| formula | space group | system | functional | mean bond length at the Cu site for 13-fold coordination [Å] |
|---|---|---|---|---|
| Zr2CuRh | Cmmm | 1 + 1 superlattice | DFT-PBEsol | 2.966 |